First-principles data

| compound | symmetry | theory | remark | net spin moment [μB per atom] |
|---|---|---|---|---|
| tetragonal perovskite strontium hafnate | - | r²SCAN | - | 0.00 |
| potassium dithioferrate (KFeS2) | I-4m2, no. 119 | r²SCAN | - | 0.00 |
| B2 HfRu | Pm-3m | r²SCAN | - | 0.00 |
| Bi1 Mn2 P1 | P63/mmc, no. 194 | r²SCAN | - | 0.00 |
| Ba2 Mn3 O8 Y1 | P4/mmm, no. 123 | r²SCAN | the magnetic order is undecided | 0.00 |
| Co3 Cu1 Se5 Sn1 | P-4m2, no. 115 | r²SCAN | - | 0.00 |
| AlV2O4 | Fd-3m | r²SCAN | - | 0.00 |
| Cl5 Cs2 Mn1 | P4/mmm, no. 123 | r²SCAN+U+rVV10 | - | 0.00 |
| Ga1 Mn2 Na1 O4 | Pmn21, no. 31 | r²SCAN | - | 0.00 |
| B1 Hf2 P1 | P63/mmc, no. 194 | r²SCAN | - | 0.00 |
| CsCl-type CoSi | Pm-3m | r²SCAN | - | 0.46 |
| As1 O1 Y1 Zn1 | P63mc, no. 186 | r²SCAN | - | 0.00 |